DFT results

When the (101) surface of Nb4NiAs (P4/mcc) (3.9 Å film) is calculated with DFT-PBEsol, the mean density of states in a window of roughly ±0.2 eV centred on EF is 0.977 states/eV per atom.
When Y3RhNi (P21/m, no. 11) is calculated with GAM, the mean density of states in a window of roughly ±0.2 eV centred on EF is 0.863 states/eV per atom.
We ran DFT-PBEsol on a (110)-oriented inverse Heusler Fe2CoSi surface (5.9 Å thick layer) and found that its mean density of states in a window of roughly ±0.2 eV centred on EF is 0.853 states/eV per atom, its spin polarization near the Fermi level is -29.20 % and its largest local spin magnetic moment μ_spin is 2.731 Bohr magnetons.
When ordered W0.5Mo0.5Si (P4mm, no. 99) is calculated with r²SCAN+SOC, the mean density of states in a window of roughly ±0.2 eV centred on EF is 0.285 states/eV per atom and the ⟨vF⟩ is 4.192 10⁵ m/s.
We ran DFT (r2SCAN) on HfTiMoCu (P4mm) and found that its mean density of states in a window of roughly ±0.2 eV centred on EF is 0.871 states/eV per atom and its ⟨vF⟩ is 3.676 10⁵ m/s.
When the (100) surface of CoPt8 (I4/mmm) (16.5 Å film) is calculated with vdW-DF2, the mean density of states in a window of roughly ±0.2 eV centred on EF is 1.449 states/eV per atom, the spin polarization near the Fermi level is -22.56 % and the largest local spin magnetic moment μ_spin is 1.954 Bohr magnetons.
We ran hybrid DFT (HSE06) on the (10-10) surface of Fe3Co2Pt (P-3m1) (3.5 Å film) and found that its mean density of states in a window of roughly ±0.2 eV centred on EF is 0.273 states/eV per atom and its spin polarization near the Fermi level is 7.47 %.
When a (101)-oriented CrRh2 surface (I4/mmm, no. 139) (12.9 Å thick layer) is calculated with vdW-DF-C09, the mean density of states in a window of roughly ±0.2 eV centred on EF is 1.062 states/eV per atom.
We ran DFT (r2SCAN) on the (001) surface of MgNi4As2 (P42/mnm) (9.1 Å film) and found that its mean density of states in a window of roughly ±0.2 eV centred on EF is 0.744 states/eV per atom.
We ran DFT (r2SCAN) on a (110)-oriented Ca5Pd4Ag surface (P4/mmm, no. 123) (5.0 Å thick layer) and found that its mean density of states in a window of roughly ±0.2 eV centred on EF is 0.388 states/eV per atom.
We ran hybrid DFT (HSE06) on a (100)-oriented LaNb2Al4 surface (I4/mmm, no. 139) (7.0 Å thick layer) and found that its mean density of states in a window of roughly ±0.2 eV centred on EF is 0.494 states/eV per atom.
When Co3PtNi2 (C2/m, no. 12) is calculated with r²SCAN+rVV10, the mean density of states in a window of roughly ±0.2 eV centred on EF is 0.965 states/eV per atom, the spin polarization near the Fermi level is -69.15 % and the largest local spin magnetic moment μ_spin is 2.040 Bohr magnetons.